We ran dielectric-dependent r²SCAN hybrid on r²SCAN geometries on the non-dissociated screw dislocation in cubic ZnTe (zinc telluride) (space group F-43m, No. 216) (Burgers vector 1/2⟨110⟩, line along ⟨110⟩, core structure: shuffle set, in the middle of a six-membered ring, dipole array with cores 21 Å apart) (remark: the same calculation in HSE06 missed its lab check) and found that its highest occupied electronic state referenced to the bulk valence band edge (bulk Eg = 2.5 eV) is 0.15 eV and its lowest unoccupied state above the bulk valence band maximum, for a bulk band gap of 2.5 eV is 2.30 eV.
We ran dielectric-dependent r²SCAN hybrid on r²SCAN geometries on 30° Shockley partials in cubic SiC (silicon carbide) (space group F-43m, No. 216) (Burgers vector 1/6⟨112⟩, line along ⟨110⟩, glide plane (111), core structure: glide set, with its core atoms paired along the line, dipole array with cores 15 Å apart) (remark: the same calculation in HSE06 missed its lab check) and found that its highest occupied electronic state of the two cores, referenced to the bulk valence band edge (bulk Eg = 2.6 eV) is 0.54 eV and its lowest unoccupied state above the bulk valence band maximum, over both dislocation cores, for a bulk band gap of 2.6 eV is 2.74 eV.